[DFT-HSE06] AgAl7 (space group #166), neutral Al interstitial, 32-atom host supercell, Ag-rich regime (remark: doubtful: it includes the strain energy of another functional's geometry): energy of formation = 3.77 eV
[HSE03] Ti2RuNiGe2 (space group #31), (100) face, 3.8-Å-thick slab (remark: doubtful: it includes the strain energy of another functional's geometry): surface energy γ = 1.95 J m-2
[DFT (LDA)] In4SbSe3 (space group #139), (100) face, 5.9-Å-thick slab: D(E) averaged from about 0.2 eV below to about 0.2 eV above EF = 0.272 states/eV per atom
[DFT-r2SCAN] SrNi4In2 (space group #140): D(E) averaged from about 0.4 eV below to about 0.4 eV above EF = 0.865 states/eV per atom
[DFT-r2SCAN] Ti6ZnAs2 (space group #189), (10-10) face, 17.8-Å-thick slab: workfunction = 3.82 eV
[N12] Pd9CuBi2 (space group P4/mmm): D(E) averaged from about 0.4 eV below to about 0.4 eV above EF = 0.666 states/eV per atom
[optB86b-vdW] Ti2NbAl3 (space group Cmmm), (100) surface, 9.9 Å film: D(E) averaged from about 0.2 eV below to about 0.2 eV above EF = 0.806 states/eV per atom
[LAK] CsRbBr2F2 (space group #63) (remark: doubtful: it includes the strain energy of another functional's geometry): energy of mixing ΔE_mix (reference states: RbBrF and CsBrF, both in space group I4/mmm) = 9.855 meV atom⁻¹
[DFT-HSE06] InBP2 (space group #156), (11-20) face, 3.6-Å-thick slab: electron affinity (EA) = 4.03 eV
[DFT-PBEsol] MnPd4Cu4, (110) film, about 11 Å thick (on the ordered crystal's own axes): workfunction = 4.96 eV
[DFT-HSE06] In5Al2PAs6 (space group #44), Hf-on-In substitution (site 2 of 5), site fraction 1/10: computed E_LUMO − E_HOMO = 0.000 eV
[r²SCAN+D3(BJ)-ATM+SOC] KICl2 (space group #15), (001) face, 8.7-Å-thick slab: ionization potential (IP) = 6.61 eV